Calculated properties

gas-phase reaction RuCl3 + SiH4 → RuHCl2 + SiH3Cl | r2SCAN-D4//PBE0-D3(BJ) (remark: not checked against measurements; the reactants first form a complex; oxidative addition wasn't searched) | one-step activation enthalpy at 298 K relative to the separated reactants -32.0 kJ/mol
Si substituting for Ti at the coincidence interface of C54 TiSi2(001) with Si-terminated 3C-SiC(111), one antisite atom per 0.59 nm², matched at 3:7 surface cells, rotated by 10.7°, SiC strained by 1.6% and 1%, with a the shortest axis and c the longest | RPBE (remark: not checked against measurements; an idealized interface, with no sites tried inside the SiC; the antisite atom relaxes over 1 Å off that site) | solute segregation energy to the energetically preferred site from a substitutional site in bulk TiSi2 (negative if bound) -2.31 eV
Al (Fm-3m), free-standing 2.3 nm thick (111) film, 10 atomic layers, 300 K, current along [10-1] | PBEsol on rescaled r2SCAN geometries (remark: not checked against measurements) | Sharvin conductance per unit width 34.3 G₀/nm | Sharvin conductance per unit area 1.15 ×10¹⁵ S/m² | ballistic conductance per unit area relative to bulk 0.787 | relative conductivity σ/σ_bulk (constant-τ approximation, same τ for both) 0.656
one Ag adatom on freestanding perfect h-BN monolayer with the in-plane lattice expanded by 2% biaxially | HSE06+rVV10 on r2SCAN+rVV10 geometries (remark: the same calculation in r2SCAN+rVV10 missed its lab check) | E_sheet + E_free atom − E_sheet+atom at the most stable site 0.19 eV | energy at the penetration transition state, referenced to the free atom 8.77 eV
amorphous SiO2 with 4.1 OH per nm², reaction O-H* + MoCl5 → O-MoCl4* + HCl at a full inhibitor layer of 1,2,4-triazole (bound by triazole + OH* → C2H2N3* + H2O; 3.4 per nm²), 1.45 nm² cell, gas at 10 Pa | transition-state theory on HSE06-D3(BJ)//r2SCAN+rVV10 (remark: not checked against measurements; one patch of a glass that a learned potential made; the slab has a lower form; with estimated vibrations) | log₁₀ of the net reaction rate per surface site (s⁻¹) at 250 °C, side reactions ignored -22.6 | log₁₀ of the net reaction rate per surface site (s⁻¹) at 400 °C, side reactions ignored -17.6 | log₁₀ of the net reaction rate per surface site (s⁻¹) at 550 °C, side reactions ignored -14.5
TiCpCl2 adsorbed on Si-terminated C54-TiSi2(111) precovered with 18.4 Si per nm², 1.36 nm² cell | rev-vdW-DF2 (remark: the surface itself rearranges; the layer rearranges into a lower form than its reference; an adsorbed state may be short-lived; the layer is metastable) | minimum adsorbate–surface Ti–Si distance 2.61 Å | largest Ti-C bond length inside the adsorbate 2.40 Å | longest C–C bond in the adsorbed species 1.43 Å | largest Ti-Cl bond length inside the adsorbate 2.32 Å
α-SnO (P4/nmm), As on Sn's site, with the pure elements as reservoirs | HSE06 (remark: an unsure finite-size correction; not checked against measurements) | defect formation energy with EF halfway between the VBM and CBM 1.53 eV | q minimizing the formation energy E_f(q) at EF = Eg/2 above the VBM 1 e | defect formation energy ΔHD,q (q = +1, EF = EV) 1.36 eV
Pt13In9 intermetallic (C2/m), r2SCAN structure, axes b < c < a | LAK + Boltzmann transport with a constant mean free path (remark: not checked against measurements) | orbital MR (B ⊥ I, Bλ = 100 T nm, three-axis average) 4.1 % | orbital MR (B ⊥ I, Bλ = 1000 T nm, three-axis average) 84 % | three-axis-averaged longitudinal orbital magnetoresistance at Bλ = 100 T·nm 2.2 % | three-axis-averaged longitudinal orbital magnetoresistance at Bλ = 1000 T·nm 32 %